formula  case  method  remark  change in work function on coating [eV]
pristine Ru(0001)  ordered monolayer of the thiol C4H10S (R-SH → RS* + ½ H2, R = butyl), molecular coverage 4.54 nm⁻², 2 per periodic cell  r2SCAN+rVV10 on rev-vdW-DF2 geometries  this kind of calculation missed its lab check; such changes were mostly too negative  -2.34